{"compound": "HfW3Mo4N8", "space_group": "Pm", "system": "Se substituting for N (site 2 of 8), 1 in 16", "method": "r2SCAN", "density of electronic states g(E) within roughly 0.4 eV on either side of the Fermi level [states/eV per atom]": 0.321}
{"compound": "tetragonal yttrium disilicide", "system": "Mn substituting for Y, substituted fraction x = 1/10", "method": "r2SCAN", "density of electronic states g(E) within roughly 0.4 eV on either side of the Fermi level [states/eV per atom]": 0.422, "spin polarization near E_F [%]": -3.28, "total magnetic moment per cell [μB]": 4.052, "highest spin moment of any atom [μB]": 3.821}